According to r2SCAN, a pair made of a vacant S site and N replacing S in molybdenite (molybdenum disulfide) (No. 194) (2H polytype, at the measured lattice, charge -1, C3v symmetry, atom: the defect's N, with 3 Mo as neighbours) has a largest principal self-force constant with all other atoms frozen of 21.1 eV/Å², an on-site force constant along the intermediate principal axis (all other atoms fixed) of 20.6 eV/Å² and a minimum principal value of the onsite force-constant tensor Φii (all other atoms clamped) of 8.51 eV/Å².
According to r2SCAN, F replacing Te in cubic cadmium telluride (charge +1, C2v symmetry, atom: the defect's F, with 2 Cd as neighbours) has a largest principal self-force constant with all other atoms frozen of 7.48 eV/Å², an on-site force constant along the intermediate principal axis (all other atoms fixed) of 2.21 eV/Å² and a minimum principal value of the onsite force-constant tensor Φii (all other atoms clamped) of 0.81 eV/Å².